Fe4Te3Se (P1) by r²SCAN+rVV10 → formation energy -0.17 eV per atom
zirconium nickel aluminum silicide (Zr$_{2}$Ni$_{4}$AlSi$_{3}$) (P-4m2, tetragonal) by r2SCAN meta-GGA → formation energy -0.81 eV per atom
Sc4AuGeO (Cmcm) by r2SCAN meta-GGA → formation energy -1.50 eV per atom
Y$_{6}$Ga$_{2}$Al intermetallic (P-62m, hexagonal) by r2SCAN meta-GGA → formation energy -0.44 eV per atom
VMnRuGa intermetallic (P4mm, tetragonal) by r2SCAN meta-GGA → formation energy -0.34 eV per atom
erbium nickel silicide (ErNiSi$_{2}$) (Cmcm, orthorhombic) by r2SCAN meta-GGA → formation energy -0.87 eV per atom
Ba$_{16}$Pt$_{3}$Ag$_{5}$ intermetallic (Cm, monoclinic) by r2SCAN meta-GGA → formation energy -0.36 eV per atom
SrCa$_{4}$Pd intermetallic (Immm, orthorhombic) by r2SCAN meta-GGA → formation energy -0.22 eV per atom
Ta5VMo6 (Immm) by r2SCAN meta-GGA → formation energy -0.17 eV per atom
Ba5Ca6 (Immm) by r2SCAN meta-GGA → formation energy 0.08 eV per atom
gold aluminum selenide (AuAlSe$_{2}$) (C2, monoclinic) by r²SCAN+rVV10 → formation energy -0.57 eV per atom
Ta2Se3S6 (P-1) by r²SCAN+rVV10 → formation energy -0.61 eV per atom
NbPt4Zn3 (P4/mmm) by r2SCAN meta-GGA → formation energy -0.66 eV per atom
Y$_{2}$RuIr intermetallic (P4/mmm, tetragonal) by r2SCAN meta-GGA → formation energy -0.61 eV per atom
K3PaSn2Te6 (C2/m) by r²SCAN+rVV10 → formation energy -0.94 eV per atom
strontium mercury bismuth arsenide (Sr$_{2}$HgBiAs) (P2$_{1}$/m, monoclinic) by r²SCAN+rVV10 → formation energy -0.92 eV per atom